Formula  Space group  System  Method  Calculated E$_g$ [eV]
GaCoFe$_4$  P4/mmm, #123  (101) surface, 10.8 Å film  DFT (r2SCAN)  0.00